Computed values

the cleavage of the Si–N bond in the silicon nitride model cluster Si(OH)<sub>3</sub>-NH<sub>2</sub> by aqueous HF<sub>2</sub>⁻ in the presence of NH<sub>4</sub>⁺ (3 further explicit waters, etchant at 1 mol/L, its parts already together, associative path) was studied in LC-ωPBE-D3(BJ)/SMD//B3LYP-D4 (remark: this method missed its lab check; ωB97M-V's Si-N barriers are far below those from measured etch rates), where its Gibbs energy barrier at 25 °C (largest rise from the reactants or any minimum reached first) equals 21.8 kJ/mol and its log10 of the Eyring rate per bond in s⁻¹ (25 °C, 1 mol/L of preassociated etchant) equals 9.0.
Within ωB97M(2) with measured sublimation enthalpies and rev-vdW-DF2's formation energy of the solid, the reaction Ti(CH3)2Cp2(g) + 7/2 [AlI3]2(g) + 17/2 H2(g) → Al3Ti(s) + 2 AlCp(g) + 2 Al(CH3)I2(g) + 17 HI(g) (remark: the same calculation in ωB97M-V missed its lab check) is found to have a reaction enthalpy at 298 K of 21.05 eV.
Within CCSD(T)//ωB97X-D3(BJ), the gas-phase dissociative ionization e⁻ + NEtMe2 → CH2NMe2⁺ + CH3 + 2 e⁻ (parent molecule: ethyldimethylamine) is found to have a thermochemical threshold energy at 0 K of 8.88 eV.
Within ωB97M-V//ωB97X-D3(BJ), the gas-phase ion-pair dissociation e⁻ + HfClBr<sub>2</sub> → HfBr<sub>2</sub>⁺ + Cl⁻ + e⁻ (remark: not checked against measurements) is found to have a thermochemical threshold energy at 0 K of 9.03 eV.
Within HSE06 on r2SCAN geometries, a Ga atom (bonded to 4 O; to 5 O without the defect; 3.88 Å from the defect) at interstitial H (charge +1; as a hydroxyl; nearest metals Zn at 2.3 Å, Ga at 2.4 Å, In at 2.5 Å, In at 2.8 Å and Zn at 3.0 Å) in amorphous InGaZnO<sub>4</sub> quenched at 3 K/ps (remark: such values missed their lab check; a learned potential made the glass; includes a lasting rearrangement of the glass) is found to have a quadrupole coupling C_Q of ⁷¹Ga of 21.4 MHz.
Within ωB97M-V//ωB97X-D3(BJ), the gas-phase ligand exchange WO2Cl2 + SiH3N(CH3)2 → WO2(N(CH3)2)Cl + SiH3Cl is found to have a Eckart tunneling factor at the highest transition state (100 °C) of 1, a Eckart tunneling factor at the highest transition state (200 °C) of 1, a Eckart tunneling factor at the highest transition state (300 °C) of 1 and a Eckart tunneling factor at the highest transition state (400 °C) of 1.
Within scalar-relativistic ωB97M-V, an isolated system of two neutral xenon atoms (lowest electronic state found, classical scattering by the repulsive part of the potential, by centre-of-mass energy) (remark: the same calculation in r2SCAN missed its lab check on noble gases' repulsion below 80 eV) is found to have a momentum-transfer cross section (at 100 eV) of 7.09 Å², a momentum-transfer cross section (at 300 eV) of 4.16 Å², a momentum-transfer cross section (at 1000 eV) of 2.22 Å² and a momentum-transfer cross section (at 3000 eV) of 1.16 Å².
The etch step (*Ge)2(*GeH)GeF + HCl(g) → (*Ge)(*GeH)GeClF + *GeH (HCl breaking the Ge-Ge back bond) on Ge(100)-(2×1), with one H on each dimer atom (1.28 nm² cell) was studied in transition-state theory on rev-vdW-DF2//r2SCAN+rVV10 (remark: r2SCAN+rVV10 missed its lab check on barriers), where its log10 of the rate of crossing the barrier in s⁻¹ (from the gas at 1 Torr, per free site, 25 °C) equals -13.8, its log10 of the rate of crossing the barrier in s⁻¹ (from the gas at 1 Torr, per free site, 250 °C) equals -6.6, its log10 of the rate of crossing the barrier in s⁻¹ (from the gas at 1 Torr, per free site, 600 °C) equals -2.6, its log10 of the rate constant of crossing the barrier in s⁻¹ (from the adsorbed state, 25 °C) equals -10.2, its log10 of the rate constant of crossing the barrier in s⁻¹ (from the adsorbed state, 250 °C) equals -0.5 and its log10 of the rate constant of crossing the barrier in s⁻¹ (from the adsorbed state, 600 °C) equals 4.8.
The reaction O-[C3H9Si]* + Hf(MeCp)2Me2 → O-Hf(MeCp)2Me* + [C3H9Si]Me (Hf(MeCp)2Me2 = dimethylbis(methylcyclopentadienyl)hafnium) at a full inhibitor layer of (dimethylamino)trimethylsilane (bound by SiMe3(NMe2) + H* → SiC3H9* + C2H7N; 2.8 per nm²) on amorphous SiO2 with 4.1 OH per nm² (1.45 nm² cell, gas at 10 Pa) was studied in transition-state theory on optB88-vdW//r2SCAN+rVV10 (remark: not checked against measurements; a higher saddle may lie on the way; one patch of a glass that a learned potential made; the slab has a lower form; with estimated vibrations), where its log10 of the net rate per site in s⁻¹, ignoring competing reactions (150 °C) equals -29.7, its log10 of the net rate per site in s⁻¹, ignoring competing reactions (250 °C) equals -24.4 and its log10 of the net rate per site in s⁻¹, ignoring competing reactions (350 °C) equals -20.9.
the gas-phase dissociative ionization e⁻ + tBuBr → CH3CBrCH3⁺ + CH3 + 2 e⁻ (parent molecule: tert-butyl bromide) was studied in PBE0-D3(BJ)//ωB97X-D3(BJ), where its thermochemical threshold energy at 0 K equals 10.75 eV.
Substitutional Mg in diamond cubic silicon (charge 0, spin 1, about C3v symmetry, nucleus: Si with 4 Si at 2.35 to 2.36 Å, 5.81 Å from the atom with the most spin, mean of 6 alike) was studied in DD-PBE0 on HSE06 geometries (remark: the isotropic part lacks core polarization), where its isotropic ²⁹Si hyperfine coupling a equals -2.68 MHz and its axial ²⁹Si hyperfine coupling b (A∥ = a + 2b) equals -1.16 MHz.
Within RPBE at r2SCAN's lattice, a complex of Cl on the O site and C on the O site in monoclinic zirconium dioxide (charge +3, at a 3-fold site of O, C1 symmetry, local vibrational mode: the only one, mainly a stretch of O-C) (remark: its lab check passed, but had no case like this) is found to have a harmonic wavenumber of 874 cm-1.
The reaction [C6H5N]H* + Hf(NEtMe)4 → [C6H5N]Hf(NEtMe)3* + HNEtMe (Hf(NEtMe)4 = tetrakis(ethylmethylamido)hafnium) at a full inhibitor layer of aniline (bound by aniline + OH* → C6H6N* + H2O; 4.2 per nm²) on amorphous HfO2 with 6.7 OH per nm² (1.19 nm² cell) was studied in r2SCAN+rVV10 (remark: an unconfirmed saddle; one patch of a glass that a learned potential made), where its reacting H-N distance at the transition state (shorter of two) equals 1.26 Å, its reacting H-N distance at the transition state (longer of two) equals 1.46 Å, its reacting Hf-N distance at the transition state (shorter of two) equals 2.33 Å and its reacting Hf-N distance at the transition state (longer of two) equals 3.93 Å.
Within optB88-vdW//rev-vdW-DF2, HCHO adsorbate on the silicon-terminated (112) face of tetragonal-phase WSi<sub>2</sub> (remark: the same calculation in rev-vdW-DF2 missed its lab check) is found to have an adsorption energy (negative if bound) of -1.89 eV and a formation energy (against CH4(g), H2O(g) and H2(g)) of 0.37 eV.
Within PBE0-D3(BJ)//ωB97X-D3(BJ), the protonolysis reaction MoO<sub>2</sub>Br<sub>2</sub>(g) + HCOOH(g) → MoO<sub>2</sub>(HCOO)Br(g) + HBr(g) (remark: the same calculation in ωB97M-V missed its lab check on transition metals' reaction enthalpies) is found to have a reaction enthalpy at 298 K of 36.4 kJ/mol.
the titanium–krypton neutral-atom pair in isolation (lowest electronic state found, relative to the separate atoms) was studied in scalar-relativistic ωB97M-V (remark: not checked against measurements), where its interaction energy (1.2 Å apart) equals 60.28 eV, its interaction energy (1.3 Å apart) equals 41.40 eV, its interaction energy (1.4 Å apart) equals 28.73 eV, its interaction energy (1.5 Å apart) equals 19.93 eV, its interaction energy (1.6 Å apart) equals 13.83 eV and its interaction energy (1.8 Å apart) equals 6.643 eV.
A Ga atom (bonded to 5 O; to 4 O without the defect; 3.83 Å from the defect) at interstitial H (charge -1; as a hydroxyl; nearest metals Ga at 2.5 Å, In at 2.6 Å, Ga at 2.7 Å, In at 2.7 Å and In at 3.5 Å) in amorphous In-Ga-O with In:Ga = 1:2 was studied in HSE06 on r2SCAN geometries (remark: such values missed their lab check; a learned potential made the glass; metals trap two of the electrons, and in HSE06 such forms are almost never as stable as charge +1; includes a lasting rearrangement of the glass), where its quadrupole coupling C_Q of ⁷¹Ga equals 11.6 MHz.
B on C's site next to interstitial H in 4H-SiC (P63mc) (4H polytype, charge -1, spin 1/2, on the quasi-cubic site of C, about Cs symmetry, nucleus: C with 4 Si at 1.87 to 1.88 Å, 3.45 Å from the atom with the most spin) was studied in DD-PBE0 on HSE06 geometries (remark: this charge is never the stable one), where its isotropic ¹³C hyperfine coupling a equals 44.3 MHz, its axial ¹³C hyperfine coupling b (A∥ = a + 2b) equals 1.64 MHz and its net spin on the atom (in its Voronoi cell) equals 0.024 electrons.
Within binary-encounter-Bethe (BEB) theory on Hartree-Fock orbitals with an ωB97M-V threshold, gaseous GeH3(OH) (name: hydroxygermane) (remark: not checked against measurements) is found to have a total electron-impact ionization cross section at 12 eV of 0.0978 Å², a total electron-impact ionization cross section at 15 eV of 0.666 Å², a total electron-impact ionization cross section at 20 eV of 2.02 Å², a total electron-impact ionization cross section at 30 eV of 4.08 Å², a total electron-impact ionization cross section at 50 eV of 5.70 Å² and a total electron-impact ionization cross section at 70 eV of 6.05 Å².
Within RPBE//r2SCAN+rVV10, the reaction Sn(acac)2* + F* + Hacac(g) → Sn(acac)3* + HF(g) at a top Sn atom (originally bonded to 5 O and 1 F) on fluorinated (110) face of rutile-phase SnO<sub>2</sub> carrying 9.3 fluorine atoms per square nanometer (1.29 nm² cell) (remark: not checked against measurements; a state may be metastable; crowded by its periodic images; sensitive to the slab's thickness) is found to have a reaction energy of the ligand's uptake of 0.61 eV.
A surface Mo atom (bonded to 10 Mo, and to 2 C and O of the adsorbate; 0.3 Å above the adsorbate-free surface's top heavy atom) beside the adsorbed product of the step W(CO)5* → W(CO)4* + CO* (earlier: W(CO)6 dissociates at its bond to CO) on adsorbate-free Mo(110) (coverage 0.89 per nm²) was studied in RPBE ΔSCF on r2SCAN+rVV10 geometries (remark: its lab check passed, but had no case like this; the product may have lower forms), where its core-level Mo 3d5/2 binding energy (from the Fermi level, calibrated to one measured line) equals 228.14 eV and its core-level Mo 3d5/2 binding-energy shift (relative to the substrate's own line) equals 0.24 eV.
H<sub>i</sub> diffusion in molybdenum mononitride (#62) (at the highest saddle for diffusion along [010], H next to 1 N, host N displaced off the lattice sites) was studied in r2SCAN meta-GGA, where its shortest H-N distance equals 1.04 Å, its distance of H from the nearest ideal N site (a vacated one) equals 0.73 Å and its length of H's hop equals 1.69 Å.
Within PBEsol + Kubo-Greenwood, a random distribution of Ru on the Rh sublattice of rhodium aluminide (#221) (6.1 per 100 lattice sites, or 12% of the Rh sites, atoms at rest, averaged over directions) (remark: not checked against measurements; over 15% unsure, as the sampled cells differ; the extrapolation to zero broadening is over 20% unsure) is found to have a residual resistivity of 9.2 μΩ cm and a residual resistivity per defect concentration of 1.5 μΩ cm per % of sites.
the gas-phase dissociative ionization e⁻ + SnH3(NHtBu) → SnH3⁺ + NHtBu + 2 e⁻ was studied in ωB97M-V//ωB97X-D3(BJ) (remark: not checked against measurements), where its thermochemical threshold energy at 0 K equals 10.44 eV.
Cu<sub>i</sub> diffusion in hafnium orthosilicate (#141) (path: the lowest for long-range travel along one line, charge +2) was studied in DFT (PBEsol) (remark: the supercell may bias an open shell's anisotropy; not checked against measurements), where its lowest principal value of the saddle's elastic dipole less the ground state's orientation average (positive if it expands the crystal) equals -1.0 eV, its middle principal value of the saddle's elastic dipole less the ground state's orientation average (positive if it expands the crystal) equals 1.5 eV and its highest principal value of the saddle's elastic dipole less the ground state's orientation average (positive if it expands the crystal) equals 1.5 eV.
Within HSE06 hybrid DFT, Al on the N site in w-aluminum nitride (charge +3, spin 1/2, about C1 symmetry, nucleus: N with 4 Al at 1.83 to 1.93 Å, 2.82 Å from the atom with the most spin) (remark: this charge is never the stable one) is found to have a principal ¹⁴N hyperfine value (smallest in size) of 13.9 MHz, a principal ¹⁴N hyperfine value (middle in size) of 14.1 MHz, a principal ¹⁴N hyperfine value (largest in size) of 21.8 MHz and a core-polarization part of the isotropic ¹⁴N hyperfine coupling of -2.29 MHz.
Within LAK on r2SCAN geometries, an O atom (bonded to 1 In and 3 Zn at 1.92 to 2.15 Å) in amorphous multicomponent oxide with In, Ga and Zn cations in a mole ratio of 3:1:1 (defect-free, quenched sample 1) (remark: such values missed their lab check; a learned potential made the glass) is found to have a quadrupole coupling C_Q of ¹⁷O of -3.30 MHz.
V_N near the Si<sub>3</sub>N<sub>4</sub>/GaN interface on the polar faces of GaN (4.0 Å into the amorphous Si3N4 from interface 2, the N face, (000-1), of GaN against Si3N4, at a site bonded to 3 Si, Fermi level at the VBM of GaN, against N2 molecules) was studied in HSE06 hybrid DFT (remark: one site in one model; not converged with the cell's size; not checked against measurements), where its formation energy (charge +3) equals -4.45 eV.
Within PBE0-D3(BJ)//ωB97X-D3(BJ), the reaction CF<sub>3</sub>CH<sub>2</sub>I(g) + e⁻ → CF<sub>3</sub>⁺(g) + CH<sub>2</sub>I(g) + 2e⁻ (parent molecule: 1,1,1-trifluoro-2-iodoethane) is found to have a thermochemical threshold energy at 0 K of 13.00 eV.
Within r2SCAN ΔSCF on r2SCAN+rVV10 geometries, an O atom (in OS; bonded to S, and to Si of the surface) of reacted SOCl2 (split into OS (on Co and Si) and 2 × Cl (on Co and Si)) on bare CoSi2(111), ending in a Si-Co-Si trilayer (coverage 0.91 per nm²) (remark: not checked against measurements; other products may be lower) is found to have a core-level O 1s binding-energy shift (relative to O bonded to S in gaseous SOCl2, after adding the adsorbate-free surface's work function) of -3.01 eV, an initial-state part of the O 1s shift (relative to O bonded to S in gaseous SOCl2, after adding the adsorbate-free surface's work function) of 0.15 eV and a final-state (screening) part of the O 1s shift (relative to O bonded to S in gaseous SOCl2, after adding the adsorbate-free surface's work function) of -3.16 eV.
Within LAK on r2SCAN geometries, an O atom (bonded to 1 In and 2 Ga; 3.28 Å from the defect) at interstitial H (charge -1; as H on metal; nearest metals Ga at 1.6 Å, Ga at 2.4 Å, Zn at 2.4 Å, Ga at 2.8 Å and Zn at 2.9 Å) in amorphous multicomponent oxide with In, Ga and Zn cations in a mole ratio of 1:3:2 (remark: such values missed their lab check; a learned potential made the glass; usually not the lowest form at this charge; includes a lasting rearrangement of the glass) is found to have a quadrupole coupling C_Q of ¹⁷O of -4.76 MHz.
Within r2SCAN + spin-orbit coupling + a Boltzmann size-effect model, MoIr<sub>3</sub> (#194) (averaged over orientations, single crystal with fully diffuse surfaces) (remark: not checked against measurements; its bulk resistivity comes from a calculation that missed its lab check) is found to have a square-wire resistivity at 295 K (5 nm wide) of 37.3 μΩ cm, a square-wire resistivity at 295 K (10 nm wide) of 27.0 μΩ cm, a square-wire resistivity at 295 K (20 nm wide) of 22.0 μΩ cm and a square-wire resistivity at 295 K (50 nm wide) of 19.1 μΩ cm.